Simulation summary

Compound  Case  Functional  Remark  log10 of the equilibrium fractional coverage by the intact molecule at 250 °C, ignoring reactions
OH-terminated amorphous HfO₂ (6.7 OH nm⁻²)  bis(ethylbenzene)molybdenum adsorbed, 1.19 nm² cell, gas at 10 Pa  transition-state theory on HSE06-D3(BJ)//r2SCAN+rVV10  not checked against measurements; crowded by its periodic images; one patch of a glass that a learned potential made  0.0